Computed values

Pr2K4Se3S4 in P2, No. 3
functional: r2SCAN+rVV10 with independent particles and HSE06's gap, at long wavelengths
long-wavelength birefringence in the independent-particle approximation: 0.496
index of refraction n(λ → ∞) at the independent-particle level: 2.28

ThBa10Te24 in P422, No. 89
functional: r2SCAN+rVV10 with independent particles and HSE06's gap, at long wavelengths
long-wavelength birefringence in the independent-particle approximation: 0.694
index of refraction n(λ → ∞) at the independent-particle level: 2.93

LuNbO3 in Pnma
functional: r2SCAN with independent particles and HSE06's gap, at long wavelengths
long-wavelength birefringence in the independent-particle approximation: 0.563
index of refraction n(λ → ∞) at the independent-particle level: 2.96

HgAg2SiSe3S in Cm, No. 8
functional: r2SCAN+rVV10 with independent particles and HSE06's gap, at long wavelengths
long-wavelength birefringence in the independent-particle approximation: 0.191
index of refraction n(λ → ∞) at the independent-particle level: 2.76

Ga2Te3 in Imm2, No. 44
functional: r2SCAN+rVV10 with independent particles and HSE06's gap, at long wavelengths
long-wavelength birefringence in the independent-particle approximation: 0.094
index of refraction n(λ → ∞) at the independent-particle level: 3.05

CaMnO3 in Cmcm
functional: r2SCAN+U with independent particles and r2SCAN+U's gap, at long wavelengths
long-wavelength birefringence in the independent-particle approximation: 0.283
index of refraction n(λ → ∞) at the independent-particle level: 2.59

YSiBr5 in P21/m, No. 11
functional: r2SCAN with independent particles and HSE06's gap, at long wavelengths
long-wavelength birefringence in the independent-particle approximation: 0.110
index of refraction n(λ → ∞) at the independent-particle level: 1.84

Sn2SrS3 in Imm2, No. 44
functional: r2SCAN+rVV10 with independent particles and HSE06's gap, at long wavelengths
long-wavelength birefringence in the independent-particle approximation: 0.460
index of refraction n(λ → ∞) at the independent-particle level: 3.61

GaGeSe in P-3m1, No. 164
functional: r2SCAN+D4 with independent particles and HSE06's gap, at long wavelengths
long-wavelength birefringence in the independent-particle approximation: 0.032
index of refraction n(λ → ∞) at the independent-particle level: 2.98

CuHoO3 in Pbcm, No. 57
functional: r2SCAN+U with independent particles and r2SCAN+U's gap, at long wavelengths
long-wavelength birefringence in the independent-particle approximation: 0.577
index of refraction n(λ → ∞) at the independent-particle level: 2.70

InRbBr2 in Pnma, No. 62
functional: r2SCAN with independent particles and HSE06's gap, at long wavelengths
long-wavelength birefringence in the independent-particle approximation: 0.931
index of refraction n(λ → ∞) at the independent-particle level: 2.27

Ti3O5 in Cc, No. 9
functional: r2SCAN+U with independent particles and r2SCAN+U's gap, at long wavelengths
long-wavelength birefringence in the independent-particle approximation: 0.378
index of refraction n(λ → ∞) at the independent-particle level: 2.71
measured: Ti3O5 (C2/m): refractive index = 2.32 (at 589 nm, greatest principal value)

Mo2WO6 in Pbcn, No. 60
functional: r2SCAN+U with independent particles and r2SCAN+U's gap, at long wavelengths
long-wavelength birefringence in the independent-particle approximation: 0.046
index of refraction n(λ → ∞) at the independent-particle level: 2.64

zinc-blende CuH
functional: an independent-particle absorption spectrum (r2SCAN, shifted to HSE06's gap)
long-wavelength birefringence in the independent-particle approximation: 0.000
spread of the absorption onset energy E_onset between polarisations: 0.00 eV
index of refraction n(λ → ∞) at the independent-particle level: 3.16
IPA optical dielectric constant: 10.00
calculated absorption onset relative to the band gap: 1.86 eV

Y2ZnS4 in Fd-3m
functional: r2SCAN+rVV10 with independent particles and HSE06's gap, at long wavelengths
long-wavelength birefringence in the independent-particle approximation: 0.000
index of refraction n(λ → ∞) at the independent-particle level: 2.39

orthorhombic HfCaO3 in Pnma, No. 62
functional: r2SCAN with independent particles and HSE06's gap, at long wavelengths
long-wavelength birefringence in the independent-particle approximation: 0.015
index of refraction n(λ → ∞) at the independent-particle level: 1.95

SrCu2O3 in Cmmm
functional: r2SCAN+U with independent particles and r2SCAN+U's gap, at long wavelengths
long-wavelength birefringence in the independent-particle approximation: 0.942
index of refraction n(λ → ∞) at the independent-particle level: 2.45

LuTlO2 in R-3m, No. 166
functional: r2SCAN with independent particles and HSE06's gap, at long wavelengths
long-wavelength birefringence in the independent-particle approximation: 0.187
index of refraction n(λ → ∞) at the independent-particle level: 2.51

TaDyN2Se in P3m1, No. 156
functional: r2SCAN with independent particles and G0W0's gap, at long wavelengths
long-wavelength birefringence in the independent-particle approximation: 0.129
index of refraction n(λ → ∞) at the independent-particle level: 2.96

Ga5As5H5I2BrCl2 in P3m1, No. 156
functional: r2SCAN with independent particles and HSE06's gap, at long wavelengths
long-wavelength birefringence in the independent-particle approximation: 0.262
index of refraction n(λ → ∞) at the independent-particle level: 2.41

NbMg6O8 in Cmmm, No. 65
functional: r2SCAN with independent particles and G0W0's gap, at long wavelengths
long-wavelength birefringence in the independent-particle approximation: 0.225
index of refraction n(λ → ∞) at the independent-particle level: 1.84

Ga8In4Zn2Li6Se12S5 in P3m1, No. 156
functional: r2SCAN with independent particles and HSE06's gap, at long wavelengths
long-wavelength birefringence in the independent-particle approximation: 0.020
index of refraction n(λ → ∞) at the independent-particle level: 2.57

Pt6Zr3Y2Sb6 in Cm, No. 8
functional: r2SCAN with independent particles and HSE06's gap, at long wavelengths
long-wavelength birefringence in the independent-particle approximation: 0.036
index of refraction n(λ → ∞) at the independent-particle level: 3.91

Cu3K3SeS2 in Cmcm, No. 63
functional: r2SCAN+rVV10 with independent particles and HSE06's gap, at long wavelengths
long-wavelength birefringence in the independent-particle approximation: 0.428
index of refraction n(λ → ∞) at the independent-particle level: 2.31